DFT results

Crystal  Symmetry  Functional  Result
TiRh<sub>5</sub>Zn<sub>4</sub>  #123  DFT (r2SCAN)  V/N 14 Å^3/atom
Sc<sub>4</sub>Co<sub>3</sub>Cu  #123  DFT (r2SCAN)  d(log moment)/d(log volume) 1.79; inverse volume compressibility 98.9 GPa
HgCr<sub>2</sub>O<sub>7</sub>  #145  r²SCAN+rVV10  band-gap shift per unit pressure -63.5 meV/GPa; calculated slope of E<sub>g</sub> versus the natural logarithm of volume 2.09 eV; calculated hydrostatic deformation potential of the lowest direct gap (dE/d ln V) 1.12 eV; inverse volume compressibility 33.0 GPa
CsRbAg<sub>2</sub>I<sub>4</sub>  #23  r²SCAN+rVV10  convex hull distance ΔE<sub>hull</sub> 65 meV/atom; atomization energy per atom 2.68 eV per atom; ρ 4.68 g/cm³; heat of formation with spin-orbit effects included -0.947 eV per atom